Computed values

PdAl in P213, V substituting for Pd, 3.12% V by HSE12s (remark: doubtful) → electronic density of states near the Fermi level (within about 0.4 eV) 0.191 states/eV per atom
LaRhSi in P2_13 by r2SCAN → electronic density of states near the Fermi level (within about 0.4 eV) 0.408 states/eV per atom
Ga5AlSn in P4/mmm by r2SCAN → electronic density of states near the Fermi level (within about 0.4 eV) 0.362 states/eV per atom
Mn5Ir in P-62m by r2SCAN → electronic density of states near the Fermi level (within about 0.4 eV) 1.170 states/eV per atom
RuO2 in Pa-3, Si_O, dopant: Si, 3.12% by HSE06 → electronic density of states near the Fermi level (within about 0.4 eV) 0.235 states/eV per atom
Hf7TiIr4 in Cm, close pair by PBEsol → electronic density of states near the Fermi level (within about 0.4 eV) 0.718 states/eV per atom
Ta4CoP in P4/mcc, As_P, 1/4 substitution by r2SCAN → electronic density of states near the Fermi level (within about 0.4 eV) 0.625 states/eV per atom
LaAg2Al2 in I4/mmm by WC → electronic density of states near the Fermi level (within about 0.4 eV) 0.647 states/eV per atom
SrCa2Cu9 in C2/m, Fe_Cu (site 2 of 3), 1/27 substitution by PBEsol → electronic density of states near the Fermi level (within about 0.4 eV) 0.500 states/eV per atom, spin polarisation near the Fermi level -12.57 %, total spin moment per cell 2.406 μB, highest spin moment of any atom 2.526 μB
Hf6N2O in P-31m, neutral v_N, 27-atom supercell by r2SCAN → electronic density of states near the Fermi level (within about 0.4 eV) 0.535 states/eV per atom
CuGaSn2O6 in R3 by TM (remark: doubtful: the average over energy may be far from the value at the Fermi level itself, and can even change the other way) → electronic density of states near the Fermi level (within about 0.4 eV) 0.617 states/eV per atom
Ba3MgAg2 in P4/mmm by r2SCAN → electronic density of states near the Fermi level (within about 0.4 eV) 0.866 states/eV per atom